- tungsten at the coherent interface between Rh(111) and Ru(0001), 1 solute per 0.75 nm², 1:1 surface unit cell match, twist angle 0°, Ru strain -0.6% and -0.6%: RPBE (remark: not checked against measurements; an idealized interface, with no sites tried inside the Ru) impurity segregation energy from substitutional solution in bulk rhodium, energetically most favourable site (negative if bound) 0.16 eV
- HfO4Zr (Pc), hydrogen–aluminum defect pair (H_i–Al_Zr), spin-polarized, total moment 1 μB at charge state -1 and 0 μB at charge state -2, not the lowest-energy structure but a metastable one at charge state -2: r2SCAN (remark: one charge is never the lowest (negative U); one charge would lose its carrier to a band) total mass-weighted distortion ΔQ (-1/-2) 2.21 amu^½ Å, largest shift in atomic position between the relaxed -1 and -2 charge states 0.13 angstrom
- polar orthorhombic (Pca21) ZrO2 with V on 3.12% of the cation sites and N on 1.56% of the anion sites, cell and ions relaxed to zero stress, single Zr31VO63N SQS cell, single-domain state, 1 along the long axis, 3 along P measured from the fluorite phase: r2SCAN (remark: not checked against measurements) piezoelectric coefficient d31 -5.6 pm/V, piezoelectric coefficient d32 -3.1 pm/V, piezoelectric coefficient d15 -5.3 pm/V, piezoelectric coefficient d24 8.9 pm/V
- wurtzite OZn, magnesium–copper defect pair (Mg_Zn–Cu_Zn), charge 0, spin 1/2, about C1 symmetry, nucleus: O with 3 Zn at 1.96 Å and 1 Cu at 2.04 Å, 2.04 Å from the atom with the most spin: HSE06 principal component of A(¹⁷O) with the smallest absolute value 0.92 MHz, intermediate-magnitude principal value of the ¹⁷O hyperfine tensor 2.34 MHz, largest-magnitude principal value of the ¹⁷O hyperfine tensor -6.61 MHz, core-polarization contribution to the ¹⁷O isotropic hyperfine coupling constant 1.94 MHz
- amorphous ternary oxide containing indium and zinc in a mole ratio of 1 to 2, Zn atom (bonded to 4 O; 2.24 Å from the defect) at an O vacancy (charge +2; the missing O was bonded to 1 In and 3 Zn; nearest metals Zn at 1.6 Å, Zn at 2.2 Å, Zn at 2.2 Å, In at 3.2 Å and In at 3.3 Å): HSE06 on r2SCAN geometries (remark: such values missed their lab check; a learned potential made the glass; includes a lasting rearrangement of the glass) C_Q(⁶⁷Zn) 27.6 MHz
- 4H-CSi, nitrogen–nitrogen defect pair (N_i–N_C), most favourable atomic arrangement for each defect charge: HSE06 (remark: not checked against measurements) hydrostatic strain-induced shift in formation energy for charge state q = 0 at ΔV/V = -1.5% 199 meV, hydrostatic strain-induced shift in formation energy for charge state q = 0 at ΔV/V = +1.5% -192 meV, ΔE_form (-2% biaxial strain, (001) plane, q = 0) 556 meV, ΔE_form (+2% biaxial strain, (001) plane, q = 0) -529 meV, formation enthalpy change of the defect in charge state 0 with uniaxial loading along [100] to -1% strain, preferred orientation -28 meV, formation enthalpy change of the defect in charge state 0 with uniaxial loading along [100] to +1% strain, preferred orientation -174 meV
- reaction PtO(MeCp)* → PtO* + (MeCp)* on Pt(111): harmonic transition-state theory on r2SCAN+rVV10//rev-vdW-DF2 (remark: the same calculation in rev-vdW-DF2 missed its lab check on barriers; may include the slab's own magnetism; the barrier may be far too high, as the path may not begin at the reactant's lowest pose) log10 of the reverse rate coefficient in s⁻¹ per surface site at 300 °C, for unit coverages of the reacting species 5.1
- first transition state in the aqueous oxidation of the Si-Si bond of Si(OH)3-Si(GeH3)3 (a cluster model of SiGe) by peracetic acid, 3 further explicit waters, etchant at 1 mol/L, multistep oxidation; at this point: Si-O forms and H transfer: B3LYP-D4/C-PCM r(Si–Si_leaving) 2.350 angstrom, absolute value of the imaginary frequency 406 1/cm, r(Si–O, forming) 2.210 angstrom, angle between the forming bond and the leaving-group bond 81 deg